[transition-state theory on rev-vdW-DF2//r2SCAN+rVV10] clean Si(001)-2×1, reaction Si3H8(g) → SiH(SiH3)2* + H* (dissociative adsorption) at neighbouring atoms of two dimers in one row (bare Si and bare Si), 2.36 nm² cell (remark: r2SCAN+rVV10 missed its lab check on barriers; a barrierless path may exist; a state with two lone dangling bonds may have a lower, spin-polarized form): log10 r (r in s⁻¹ per free site), from the gas phase at 1 Torr and 400 °C = 3.0, log10 r (r in s⁻¹ per free site), from the gas phase at 1 Torr and 600 °C = 2.6, log10 r (r in s⁻¹ per free site), from the gas phase at 1 Torr and 800 °C = 2.3, log10 r (r in s⁻¹ per free site), from the gas phase at 1 Torr and 1000 °C = 2.2, log10 of the rate constant in s⁻¹ from the adsorbed state at 400 °C = 10.0, log10 of the rate constant in s⁻¹ from the adsorbed state at 600 °C = 10.6